With r2SCAN+rVV10, we obtain for WNi3 (P6_3/mmc) a ΔHf of 0.01 eV atom⁻¹.